r²SCAN run on Hf4ZrC5 (hafnium zirconium carbide) in I4/m finished: average Bader volume of Hf = 11.2 Å3, average Bader volume of Zr = 11.2 Å3, average Bader volume of C = 14.0 Å3
r²SCAN run on intermetallic Sr2Cu2Ga3 in C2/m finished: average Bader volume of Sr = 21.8 Å3, average Bader volume of Cu = 22.5 Å3, average Bader volume of Ga = 24.7 Å3
r²SCAN run on Ti2Y2Si2C in I4/mmm finished: formation energy per atom = -0.88 eV/atom
r²SCAN+U run on FeVP4O14 in P1 finished: C45 = 19.2 GPa, C46 = -1.4 GPa, C56 = -0.9 GPa
r²SCAN run on PdAuSb in I4mm finished: unscreened plasma frequency = 6.73 eV, root mean square (RMS) electron velocity on the Fermi surface = 9.55 ×10⁵ m/s, bulk resistivity × electron mean free path = 10.8 ×10⁻¹⁶ Ω m², ωp,min = 6.01 eV, max. plasma freq. = 7.07 eV, figure of merit ρλ along the optimal transport axis = 10.1 ×10⁻¹⁶ Ω m²
r²SCAN+rVV10 shifted to the HSE06 gap run on Na2LiIrBr6 (sodium lithium iridium bromide) in R3 finished: direct absorption edge (α = 1 μm⁻¹) = 3.48 eV, theoretical excess of the optical onset over the energy gap = 0.06 eV, direct absorption edge (α = 10 μm⁻¹) = 3.62 eV, absorption coefficient at 589 nm from direct transitions = 0.00 per μm, photovoltaic efficiency limit of a 0.5 μm film from direct optical transitions = 1.4 %
r²SCAN run on PtVO4 (platinum vanadium oxide) in I41md finished: electron density-of-states effective mass = 5.9 m₀, CB effective density of states at 300 K = 3.6e+20 per cm³, energy offset of the next same-spin conduction band = 0.14 eV, effective hole mass = 3.0 m₀, valence-band density-of-states effective mass = 6.7 m₀, effective density of states at the valence band edge at 300 K = 4.4e+20 per cm³
r²SCAN+rVV10 shifted to the HSE06 gap run on K2Cd3Te4 (potassium cadmium telluride) in Pnma finished: theoretical excess of the optical onset over the energy gap = 0.07 eV, direct absorption edge (α = 10 μm⁻¹) = 3.20 eV, absorption coefficient at 589 nm from direct transitions = 0.00 per μm, photovoltaic efficiency limit of a 0.5 μm film from direct optical transitions = 13.5 %